Compound	System	Functional	Remark	Result
one additional H atom incorporated in an amorphous Ru₇₀Ta₃₀ matrix	in one cell, at the most stable site, with nearby atoms Ru 1.87, Ru 2.07, Ru 2.08, Ru 2.09, Ta 2.23, Ta 2.68 Å away	r²SCAN	a learned potential made the glass	Bader charge of H -0.26 e; rough partial volume of H 1.7 Å³; largest displacement of a host atom (one of Ru) 0.07 Å
substitutional H on an O site in amorphous indium titanium oxide (In/Ti = 5/1)	H bound to a pair of In atoms at distances of 1.88 and 2.00 Å, q = 0, no O closer to H than the one at 2.21 Å	r²SCAN	a learned potential made the glass	Bader charge of H -0.42 e
substitutional H on an O site in amorphous indium antimony oxide (In/Sb = 5/1)	defect charge 0, H bridging Sb and In at 2.05 and 2.14 Å respectively, H to nearest O 2.43 Å	r²SCAN	a learned potential made the glass	Bader charge of H -0.40 e